Simulation summary

When 6H-silicon carbide (started as P63mc) is calculated with LDA (VWN) (remark: doubtful: it includes the strain energy of another functional's geometry), the E − E_ZB is -1.04 meV per atom.